compound & space group & system & theory & remark & result & lab value \\
\hline
orthorhombic CoGe$_2$ (cobalt digermanide) & Cmce, no. 64 & under biaxial strain of +1.5% in the (001) plane, other dimensions fixed & OFR2 & - & calculated band-gap energy 0.00 eV & unstrained CoGe2 (phase not stated): band gap 0 eV (metallic, no gap) \\
cubic PdAl & P2$_1$3, no. 198 & strained +2.25% in shear between [110] and [001] & MACE-MPA-0 (machine-learned potential) & without LO-TO splitting & highest-frequency Γ mode without LO–TO splitting 302 cm-1 & - \\
MgHg2ZnTe4 & Pmm2 & - & HSE12 & - & calculated band-gap energy 1.41 eV & - \\
cubic RhRuAl$_2$ & Fm$\bar{3}$m, no. 225 & - & PET-OMAD-S (machine-learned potential) & without LO-TO splitting & highest-frequency Γ mode without LO–TO splitting 337 cm-1 & - \\